Simulation summary

## substitutional Ta on Co sites at the Σ11 (113)[1-10] symmetric tilt grain boundary of fluorite-type CoSi2, Γ = 1/0.94 atoms/nm²
r²SCAN results
remark: not checked against measurements; the host has moments that may be an artifact; the fracture surfaces are metastable
free-surface segregation energy from its most stable form, off the lattice sites beside an empty Co site, in bulk CoSi2 (negative if bound) (solute left where the cleavage finds it): -1.06 eV